DFT results

crystal & space group & system & method & remark & minimum nearest-neighbour distance [Å] \\
\hline
Pt$_2$GeSi & #11 & - & PBEsol & - & 2.411 \\
rock-salt LiCl & #225 & (001) surface, film thickness 12.8 Å & PBEsol & doubtful & 2.438 \\
Au5CuSn6 & C2/m & - & PBEsol & - & 2.599 \\
LaYO3 & P21/m & - & PBEsol & - & 2.215 \\
Ti2SiGe & C2/m & - & PBEsol & - & 2.573 \\
LaAuO$_2$ & #166 & (11$\bar{2}$0) surface, film thickness 7.8 Å & PBE & doubtful & 2.008 \\
IrRhPd$_2$ & #12 & - & PBEsol & - & 2.699 \\
LuTiO$_3$Cl & #12 & - & PBE & - & 1.847 \\
Cu$_2$GeSe$_3$ & #9 & - & PBEsol & - & 2.371 \\
NbP$_2$ & #12 & - & PBEsol & - & 2.205 \\
Al$_2$InGa$_2$P$_3$As$_2$ & #8 & - & PBE & - & 2.384 \\
CoNiSi$_2$ & #4 & - & PBEsol & - & 2.308 \\
Sn$_2$GeSi & #8 & - & PBEsol & - & 2.545 \\
sylvite (KCl) & - & (001) surface, film thickness 18.7 Å & PBEsol & doubtful & 3.091 \\
VMnB8 & P2/m & - & PBE & - & 1.735 \\
Sc3InN4 & C2/m & - & PBE & - & 2.221 \\
AgCu$_2$Al$_3$ & #5 & - & PBEsol & - & 2.616 \\
Al$_4$AsSb$_3$ & #8 & - & PBEsol & - & 2.475 \\
ScAl$_3$N$_4$ & #8 & - & PBE & - & 1.877 \\
Pt2AuAg & C2/m & - & PBEsol & - & 2.781 \\
MgLa$_2$TiO$_6$ & #14 & - & PBE & - & 1.974 \\
Cu$_3$In$_2$AlO$_6$ & #12 & - & PBE & - & 1.848 \\
SrCaZn$_4$P$_4$ & #12 & - & r2SCAN & - & 2.416 \\
wolframite-type ScTaO$_4$ & - & - & PBE & - & 1.911 \\
TiPdSi$_2$ & #11 & - & PBEsol & - & 2.331 \\
ScAlO3 & C2/m & - & PBE & - & 1.777 \\
Co$_2$GaAs & #4 & - & PBE & - & 2.313 \\
Co$_3$Se$_4$ & #12 & - & PBEsol & - & 2.313 \\
SrGaSiH & #156 & (11$\bar{2}$0) surface, film thickness 6.3 Å & r2SCAN & doubtful & 1.631 \\
beta-TaNO & P21/c & - & PBE & - & 2.017 \\
NaLiSb$_2$Se$_4$ & #8 & - & PBEsol & - & 2.518 \\
Cd2V2O7 & C2/m & - & PBE & - & 1.709 \\